Computed values

At the r2SCAN level, a Mn_{Sn} center (site 2 of 6) in Sn3Ge4 (P1) (1 in every 12 substituted) shows an a-axis lattice constant of 4.172 Å, a b lattice parameter of 9.767 Å, a unit-cell edge length c of 10.42 Å, a mean dopant–neighbour distance over the 4 closest atoms of 2.607 Å and a change in cell volume per atom of -1.811 %.
At the HSE06 level, a Re_{Ti} center in C11b PdTi2 (1 in every 18 substituted) shows an electronic density of states near the Fermi level (within about 0.4 eV) of 0.516 states/eV per atom.
According to HSEsol, a Rh3V2(001) slab (Immm) (20.6 Å thin film) has a vacuum work function of 4.01 eV.
According to r2SCAN, a Si3CGe2(11-20) slab (P3m1) (7.3 Å thin film) has an ionisation energy of 4.84 eV.
According to r2SCAN, a neutral Kr_{i} center in HgScCsF6 (P312) (simulation box of 27 atoms) has a displacement d_max of the most displaced host atom of 4.450 Å.
At the r2SCAN level, a neutral Mn vacancy (next to 4 Fe and 4 Mn) in Mn2FeSi (I4/mmm) (32-atom cell) (remark: doubtful: the cell may not be fully relaxed) shows an average outward breathing displacement of the defect's nearest neighbours of -0.115 Å and a displacement d_max of the most displaced host atom of 0.120 Å.
At the TASK level, an In_{Si} center in andalusite (Al2SiO5) (1 in every 4 substituted) shows a total spin moment per cell of 0.999 Bohr magnetons and a largest local spin magnetic moment μ_spin of 0.488 Bohr magnetons.
At the r2SCAN level, ZnBeS2 (Pmn21) shows a me* of 0.39 m₀.